Calculations on GaN:Zn,O (rock salt, Zn cation fraction 4.17%, O anion fraction 4.17%) (stress-free, Ga₄₆Zn₂N₄₆O₂ SQS supercell, one configuration) with HSE06 on r2SCAN+rVV10 geometries (remark: this method missed its lab check) yield a calculated energy gap (counting any defect levels) of 1.96 eV.
With ωB97X-D3(BJ), we obtain for gaseous Zn(CH2Ph)Cl⁺ (doublet, cation of: (benzyl)chlorozinc) a ZPVE of 3.253 eV.
Calculations on Ni on Al's site in Al3Sc in Pm-3m with LAK + defect scattering theory (remark: not checked against measurements) yield a Δρ0/c in the dilute limit of 10.8 μΩ cm per at.%.
With rev-vdW-DF2//r2SCAN+rVV10, we obtain for tetrakis(tert-butoxo)hafnium adsorbed on OH- and NH-terminated β-Si₃N₄(0001) (6.0 OH/nm², 6.0 NH/nm²) (in-plane cell area 1.50 nm²) (remark: not checked against measurements; the slab has a lower form) a non-dissociative adsorption energy (negative if bound) of -0.84 eV.
Calculations on Cu-doped Rh(111) (one substitutional Cu in the topmost layer) with BEEF-vdW on rescaled rev-vdW-DF2 geometries (remark: the same calculation in rev-vdW-DF2 missed its lab check on pure metals) yield a Cu_Rh defect formation energy with chemical potentials from solid Cu and solid Rh of -0.06 eV and a seg. energy (ref. like site at depth 4.3 Å, negative favors this site) of -0.52 eV.
Calculations on thorium at the coherent heterophase boundary joining the (111) plane of iridium to the (0001) plane of ruthenium (interfacial solute density of one atom per 0.77 nm², 1:1 surface cells in coincidence at 0°, ruthenium layer strained by 0.5% and 0.5%) with r2SCAN (remark: this method missed its lab check; an idealized interface, with no sites tried inside the Ru; the conductor would break within itself first) yield a ΔW_sep per solute atom (Rice-Wang), solute on the Ru fracture surface, negative for embrittlement of -2.68 eV and a ΔW_sep per unit area, solute staying with the Ru slab on separation of -0.56 J m⁻².
Calculations on AlN in the B4 (wurtzite) structure ((0001) thin film under +3% biaxial strain) with r2SCAN+rVV10 (remark: not checked against measurements) yield an open-circuit longitudinal sound velocity along the c axis of 10.47 km s⁻¹.
With r2SCAN+rVV10, we obtain for a single Ir adatom on Ir(111) with a 3:1 Ir:Pd mixed surface layer (remark: not checked against measurements; the added element's arrangement is assumed) an adatom migration barrier for hopping in the most favorable direction of 1.274 eV and an E_exch, barrier for swapping with a top-layer atom of 1.467 eV.
With RPBE, we obtain for a near-interface Si dangling bond with three O back-bonds at SiO₂/Si-strained Si₀.₇₅Ge₀.₂₅(110) (4.3 Å into the amorphous SiO2 from interface 2, total charge 0, reaction: Si• + H2 → Si-H + H) (remark: one path at one site in one model; the reactants have a lower arrangement; the products have a lower arrangement; the same calculation in HSE06 missed its lab check) a reaction energy of 0.28 eV.
Calculations on the gas-phase oxidative addition WCp2 + NH3 → WH(NH2)Cp2 with transition-state theory with Eckart tunneling on r2SCAN-D4//ωB97X-D3(BJ) (remark: the same calculation in ωB97M-V missed its lab check on rates; needs a change of spin, so may be far slower; may be far slower at low pressure; strong spin-orbit coupling is left out) yield a log10 k_HPL (singlet pathway, T = 100 °C, k in cm³/molecule/s) of -17.5, a log10 k_HPL (singlet pathway, T = 200 °C, k in cm³/molecule/s) of -16.8, a log10 k_HPL (singlet pathway, T = 300 °C, k in cm³/molecule/s) of -16.3 and a log10 k_HPL (singlet pathway, T = 400 °C, k in cm³/molecule/s) of -15.8.
With one-shot HSE06 on r2SCAN+rVV10 orbitals and geometries, we obtain for a freestanding ZrO₂ membrane with (111) faces and 5 cation layers, derived from the polar oIII polymorph (Pca2_1) (P along c, adsorption of 1 NH₂⁻ on the P+ surface and 1 H⁺ on the P− surface per 46 Å²) (remark: not checked against measurements) a γ_surf (mean of both faces, relative to the crystal and free NH3 at 0 K) of 0.99 J m⁻², an energy with respect to the bulk monoclinic (P21/c) phase and isolated NH₃ at 0 K of 346.1 meV per cation, an energy of the parent bulk crystal relative to the bulk monoclinic (P21/c) phase of 62.4 meV per cation and a NH₃ adsorption energy per pair of charges placed on the faces, relative to the clean slab (negative if exothermic) of -1.440 eV.
Calculations on an O atom (bonded to 4 In at 2.12 to 2.46 Å) in amorphous In-Ga-Zn oxide (In:Ga:Zn = 4:2:3) (defect-free, quenched sample 2) with r2SCAN with semicore states (remark: such values missed their lab check; a learned potential made the glass) yield a ¹⁷O QCC (C_Q) of 5.32 MHz.
Calculations on a Cl atom (bonded to Si and Co of the surface) of reacted HfCl4 (split into Cl3Hf (on Co and Si) and Cl (on Co and Si)) on clean Si-Co-Si trilayer-terminated CoSi₂(111) (surface coverage 0.91 nm⁻²) with r2SCAN+rVV10 (remark: other products may be lower) yield an adsorbate–surface Cl–Si bond length of 2.16 Å, an adsorbate–surface Cl–Co bond length of 2.42 Å and a vertical offset Δz from the highest non-H atom of the pre-adsorption surface of 1.6 Å.
With r2SCAN+rVV10, we obtain for the etch step (*O)Si(OH)3 + H2O(g) → *OH + Si(OH)4(g) (H2O breaking the last Si-O back bond, with a neighbouring group of the surface as the proton's relay; once the site has reacted with 1 H2O) on α-quartz SiO₂(0001) with a silanol number of 9.7 OH/nm² (all geminal) (A_cell = 1.44 nm²) a slab valence band maximum (VBM) including surface states, relative to vacuum, before reaction of -7.94 eV, a vacuum-referenced lowest unoccupied eigenvalue of the slab prior to the step of -1.64 eV and a change Δp in the outward component of the cell's electric dipole moment from the starting surface to the activated complex of -0.05 e Å.
Calculations on a Ti atom (bonded to 2 O at 1.87 to 2.19 Å and 4 N at 2.05 to 2.21 Å; bonded to the added O; in the electrode's outer plane) at O on N's site (in the electrode's outer plane) in a stack of amorphous Al2O3 between TiN(001) electrodes with 5.2 more O per nm² with r2SCAN (remark: one small model of the interface; the stack has a lower, rebuilt form) yield a ground-state Bader charge of Ti of 2.08 e.
With HSE06 on r2SCAN geometries, we obtain for a hydroxyl's O at interstitial H (charge +1) in amorphous InGaZnO_x (In/Ga/Zn molar ratio 3/1/2) (remark: such values missed their lab check; a learned potential made the glass; some sites aren't minima in HSE06; some sites include a lasting rearrangement of the glass) a mean absolute ¹⁷O NQCC (C_Q) of 22 oxygen sites of 5.39 MHz, a minimum magnitude of the ¹⁷O quadrupolar coupling constant C_Q over 22 sites of 2.39 MHz, a max abs(C_Q) of ¹⁷O over 22 sites of 6.93 MHz, a 1σ spread in the magnitude of C_Q(¹⁷O) across 22 sites of 1.11 MHz, a size of the quadrupole coupling C_Q of ¹⁷O (mean over the 3 sites where it's bonded to 2 In) of 5.77 MHz and a site-averaged magnitude of C_Q for ¹⁷O coordinated to 2 In and 1 Zn (7 sites) of 5.41 MHz.
Calculations on Al(N(CH₃)₂)Cl₂/IrAl(110) (Al/Ir-terminated) with rev-vdW-DF2 (remark: this method missed its lab check on binding energies) yield a Gibbs adsorption energy within the harmonic approximation at 200 °C and 10 Pa of -1.12 eV, a Gibbs adsorption energy within the harmonic approximation at 300 °C and 10 Pa of -0.83 eV and a Gibbs adsorption energy within the harmonic approximation at 400 °C and 10 Pa of -0.54 eV.
Calculations on the gas-phase dissociative electron attachment e⁻ + BH3(NH3) → BH2(NH3)⁻ (as loosely held pieces) + H with B2GP-PLYP-D3(BJ)//ωB97X-D3(BJ) (remark: not checked against measurements) yield a thermochemical threshold Eth(0 K) of 2.80 eV.
Calculations on the reaction Ge2H6(g) → Ge2H5* + H* (dissociative adsorption) at neighbouring atoms of two dimers in one row (bare Ge and bare Ge) on clean Si(001)-2×1 (2.36 nm² cell) with RPBE//r2SCAN+rVV10 (remark: not checked against measurements) yield an adsorption energy of the reactant before it reacts (negative values mean binding) of -0.04 eV, a reaction energy ΔE, separated reactants → product of -0.91 eV and a product energy referenced to the separated reactants, at the energetically preferred site found of -0.81 eV.
With PBEsol ΔSCF on r2SCAN+rVV10 geometries, we obtain for an O atom (bonded to H and C, and to Hf of the surface; donating an H bond to O) of intact adsorbed MeOH on (-111)-oriented monoclinic HfO₂ after surface hydroxylation (2.3 × 10¹⁴ terminal and 2.3 × 10¹⁴ bridging OH groups/cm²) (surface coverage 0.76 nm⁻²) (remark: its lab check passed, but had no case like this) an O 1s core-electron binding energy (CEBE) from the adsorbate-free substrate's vacuum level on a scale anchored to one measured line of 538.00 eV and an EB(O 1s) − EB(substrate O 1s) of 2.65 eV.
With LAK on r2SCAN geometries, we obtain for an O vacancy (charge +1; the missing O was bonded to 2 In and 1 Ga; nearest metals In at 2.1 Å, In at 2.3 Å, Ga at 3.3 Å, In at 3.4 Å and In at 3.6 Å) in amorphous In-Ga oxide (In:Ga = 1:1) (remark: not checked against measurements; a learned potential made the glass; it may ionize in a larger cell; this form is never the stable one in HSE06) a root-mean-square width of the entire electron spin resonance spectrum arising from indium, gallium and hydrogen hyperfine interactions of 490.2 mT, a square root of the second central moment of the full EPR spectrum due to In, Ga and H hyperfine interactions without the nucleus contributing most of 48.5 mT and a spin participation ratio (as a fraction of a cell of about 180 atoms) of 0.038.
With r2SCAN-D4//ωB97X-D3(BJ), we obtain for CFClBrI → CFClI + Br (gas phase) (remark: not checked against measurements) a 0 K bond dissociation energy of 2.34 eV.
With r2SCAN-D4//ωB97X-D3(BJ), we obtain for the gas-phase dissociative electron attachment e⁻ + Ta(CH2Ph)Cl4 → TaCl4 + CH2Ph⁻ (remark: not checked against measurements) a thermochemical threshold Eth(0 K) of 1.10 eV.
With r2SCAN with semicore states, we obtain for an O atom (bonded to 2 In and 1 Ga at 1.80 to 2.26 Å) in amorphous InGaZnO_x (In/Ga/Zn molar ratio 1/2/1) (quenched structure 4, no defects) (remark: such values missed their lab check; a learned potential made the glass) a ¹⁷O QCC (C_Q) of 4.67 MHz.
Calculations on gas-phase ligand exchange between ZrF₄ and Zn(C₂H₅)₂ to form Zr(C₂H₅)F₃ and Zn(C₂H₅)F with collision-limit rate theory on PW6B95-D3(BJ)//ωB97X-D3(BJ) (remark: not checked against measurements; no saddle was found, and the real rate may be far lower) yield an upper bound on log10 k_HPL at 100 °C (k in cm³/molecule/s) of -22.3, an upper bound on log10 k_HPL at 200 °C (k in cm³/molecule/s) of -19.3, an upper bound on log10 k_HPL at 300 °C (k in cm³/molecule/s) of -17.4 and an upper bound on log10 k_HPL at 400 °C (k in cm³/molecule/s) of -16.0.
With HSE06 ΔSCF on r2SCAN geometries, we obtain for the Sn_Ga–Fᵢ pair in monoclinic indium gallium zinc oxide in P2/m, no. 10 (Ga and Zn ordered in rows, charge 0, atom: Sn with 5 O at 2.01 to 2.14 Å and 1 F at 2.03 Å, part of the defect) (remark: such values missed their lab check, which had only other elements) a Sn 3d core-level shift with respect to Sn_Ga in the +1 charge state of -0.59 eV.
With r2SCAN, we obtain for InGaZnO₄:Sn (R3m) at a doping concentration of 7.7×10²⁰ cm⁻³ (6.25% of Ga replaced) (host crystal with unmixed Ga and Zn layers at its undoped r2SCAN lattice constants, regularly spaced neutral dopants, without spin-orbit effects) (remark: the same calculation in HSE06 missed its lab check) an optical bandgap increase with EF raised rigidly in the undoped host bands to give the same electron count of 1.005 eV, a m*_opt (undoped host, rigid bands, same electron concentration) of 0.391 m0 and a ħω_p (unscreened, undoped host in the RBA, equal electron density) of 1.64 eV.
With RPBE on r2SCAN geometries, we obtain for Cu diffusing by the vacancy mechanism in tetragonal iridium(IV) oxide in P4₂/mnm, no. 136 (substituting for Ir, as a complex with a vacant Ir site) (remark: not checked against measurements; a structure wasn't relaxed in its final electronic state; activation energies built on it missed their lab check) an activation energy for migration in the [001] direction of 4.00 eV, an upper limit on the migration energy for diffusion in all three dimensions of 4.08 eV and a peak energy of the highest impurity–vacancy exchange step, measured from the most strongly bound impurity–vacancy pair of 1.69 eV.
With optB88-vdW//rev-vdW-DF2, we obtain for CHC(ads) → C2(ads) + H(ads) on Ru(0001) at a CN precoverage of 3.9 nm⁻² (slab cell with a surface area of 1.02 nm²) (remark: the same calculation in rev-vdW-DF2 missed its lab check on clean surfaces' barriers) a forward activation barrier from the adsorbed reactant of 1.41 eV, a transition-state energy relative to the separately adsorbed products of 0.62 eV and a change in apparent activation energy relative to the clean surface, both measured from the gas phase of 0.58 eV.
Calculations on gaseous IrOCl4⁺ (singlet, rearranged, cation of: tetrachlorooxoiridium) with ωB97M-V//ωB97X-D3(BJ) yield an Eel(S = 1) − Eel(S = 0) of 0.65 eV.
Calculations on H₃O⁺-assisted Ge–O cleavage by aqueous HF in GeF₃-OSiH₃ (a cluster model of oxidized SiGe) (associative alternative to the most favorable pathway found, 1 M etchant as a preformed complex, 3 added explicit waters) with PBE0-D3(BJ)/SMD//B3LYP-D4 (remark: this method missed its lab check; rough, as a constrained structure stands in for a saddle; the vibrations don't confirm a saddle) yield an overall free-energy barrier ΔG‡ (25 °C, largest climb from the reactants or any earlier minimum) of 41.3 kJ/mol.
Calculations on SiF₃CH₃ adsorbed on the Mo(110) surface with optB88-vdW//rev-vdW-DF2 (remark: the same calculation in rev-vdW-DF2 missed its lab check) yield a ΔE_ads (negative for stable adsorption) of -0.41 eV and an E_form using CH₄, SiH₄, HF and H₂ gases as references of -4.43 eV.